First-principles data

Task: estimate the rSCAN result for a 2D slab of V2CO2.
Answer: electron work function 6.81 eV

Q: What does PBEsol give for a 2D slab of MoTiSe3Te (same cell size and shape as ZrTiSe3Te) (remark: doubtful)?
A: The electron work function is 5.06 eV.

Task: estimate the PBE result for a 2D slab of FeBr2 (same cell size and shape as CuBr2).
Answer: electron work function 5.35 eV

Q: What does PBEsol give for a 2D slab of TiSnSSe3 (+1% uniaxial strain along the shortest lattice vector) (remark: doubtful)?
A: The electron work function is 5.75 eV.

Task: estimate the r2SCAN result for a 2D slab of TaMoSe3Te (biaxially strained in plane by +2%) (remark: doubtful).
Answer: electron work function 5.59 eV

Q: What does PBEsol give for a 2D slab of In2Te3?
A: The electron work function is 5.34 eV.

Task: estimate the PBEsol result for a 2D slab of VS2.
Answer: electron work function 5.99 eV

Task: estimate the PBE result for a 2D slab of Zr2VWSe8 (biaxially strained in plane by +1.2%) (remark: not the ground state).
Answer: electron work function 5.21 eV

Task: estimate the PBEsol result for a 2D slab of MoReS4.
Answer: electron work function 4.44 eV

Q: What does PBEsol give for a 2D slab of PbGa2Te4?
A: The electron work function is 4.98 eV.

Q: What does LDA give for a sheet of Hf3TiSe4Te4 (on the lattice of Hf3ZrSe4Te4)?
A: The electron work function is 5.07 eV.

Task: estimate the HSE06 result for a 2D slab of CrTe2 (remark: not the ground state; doubtful: this k-mesh is coarse for a metal).
Answer: electron work function 5.88 eV

Task: estimate the PBEsol result for a 2D slab of SbVSe4 (uniaxial ΔL/L_0 = +1.6% along the in-plane direction orthogonal to a shortest lattice vector).
Answer: electron work function 5.27 eV

Q: What does rev-vdW-DF2 give for a 2D slab of Nb2Se3Te (remark: doubtful)?
A: The electron work function is 5.61 eV.

Task: estimate the PBEsol+D3(BJ) result for a 2D slab of AgGaSSe (remark: doubtful).
Answer: electron work function 5.54 eV

Task: estimate the PBE result for a 2D slab of ZrVSe3Te (remark: doubtful).
Answer: electron work function 4.91 eV